the study of adsorption in HSE06+D4 (starting from r²SCAN's structures) predicts that the (0001) surface of zirconium niobium carbide ZrNb$_2$C$_2$ [R$\bar{3}$m] has an oxygen adsorption energy E$_{ads}$ at the HSE06-D4 level of -2.442 eV.